Computed values

We ran r2SCAN on Li$_{8}$B$_{18}$O in C2/m, monoclinic and found that its net magnetic moment μ is 0.00 Bohr magnetons per atom.
We ran r2SCAN+D4 on SbCO$_{2}$I$_{3}$ in R32, rhombohedral and found that its net magnetic moment μ is 0.00 Bohr magnetons per atom.
When lithium copper germanide (LiCuGe) in P4/nmm, tetragonal is calculated with r2SCAN+rVV10, the net magnetic moment μ is 0.00 Bohr magnetons per atom.
When Ca$_{2}$Mg$_{2}$Cd$_{7}$ intermetallic in Ibam, orthorhombic is calculated with PBEsol, the net magnetic moment μ is 0.00 Bohr magnetons per atom.
When PtGe (platinum monogermanide) in P6$_{3}$/mmc, hexagonal is calculated with r2SCAN, the net magnetic moment μ is 0.00 Bohr magnetons per atom.
When TmAl$_{3}$(BO$_{3}$)$_{4}$ (thulium aluminium borate) in R32, rhombohedral is calculated with r2SCAN (remark: 4f moments left out), the net magnetic moment μ is 0.00 Bohr magnetons per atom.
We ran r2SCAN on niobium boride (Nb$_{3}$B$_{5}$) in P$\bar{6}$2m, hexagonal and found that its net magnetic moment μ is 0.00 Bohr magnetons per atom.
We ran r2SCAN on NaTl$_{4}$ intermetallic in C2/m, monoclinic and found that its net magnetic moment μ is 0.00 Bohr magnetons per atom.